DFT results

We ran r2SCAN-D4/SMD//B3LYP-D4 on the aqueous reaction of water with the SiO2 model cluster Si(OH)F2-OSiH3 that breaks the Si–O bond (associative route in pure H₂O, 2 explicit waters in addition to the reactants) (remark: this method missed its lab check) and found that its ΔG‡ at 25 °C (maximum rise in G from the reactants or any prior minimum) is 49.3 kJ/mol and its log10 of the pseudo-first-order Eyring rate constant per bond in s⁻¹ at 25 °C in pure water is 4.2. When Ge-H bond oxidation of GeH3-H by H2O2/HCl in water (3 additional explicit water molecules, 1 M preassociated etchant, single-step oxidation) is calculated with ωB97M-V/C-PCM//B3LYP-D4 (remark: this method missed its lab check; B3LYP-D4 and ωB97M-V disagree, so the saddle may be misplaced; probably too high, as this functional overestimates saddles with a long O-O bond; ωB97M-V's barriers for Ge and SiGe are far above those from measured etch rates), the ΔG‡ at 25 °C (maximum rise in G from the reactants or any prior minimum) is 135.0 kJ/mol and the log10 of the Eyring rate constant per bond (s⁻¹) at 25 °C and 1 M preassociated etchant is -10.9. We ran r2SCAN-D4/SMD//B3LYP-D4 on the aqueous AlCl2(H2O)-AsH2 + HCl reaction (Al–As cleavage, AlAs cluster model) (direct mechanism without adduct formation, not the lowest-energy route found, 3 extra explicit waters, 1 mol L⁻¹ pre-associated etchant) (remark: this method missed its lab check; the metal has fewer neighbors than in many solids, so may react far more easily than its film; the metal may hold too few waters; ωB97M-V's barriers on metals are below measured ones) and found that its ΔG‡ at 25 °C (maximum rise in G from the reactants or any prior minimum) is 54.0 kJ/mol. We ran LC-ωPBE-D3(BJ)/SMD//B3LYP-D4 on the aqueous cleavage of the Si-Si bond of SiH-Si at a corner of a ten-atom cage cut from silicon and capped with H, as on a (111) face (a cluster model of silicon) by water (helped by H3PO4) (3 further explicit waters, etchant at 1 mol/L, associative path) (remark: this method missed its lab check) and found that its ΔG‡ at 25 °C (maximum rise in G from the reactants or any prior minimum) is 173.2 kJ/mol and its common logarithm of the transition-state theory (TST) rate per bond per second in 1 molar etchant at 25 °C is -17.5.